DFT results

GaIn₃P₂Sb₂ (Pm) by rev-vdW-DF2 -> formation energy -0.08 eV per atom
B20 CrGe (P2₁3), uniaxially strained by -0.75% along [111] by DFT-LDA -> net magnetic moment 0.40 μB per atom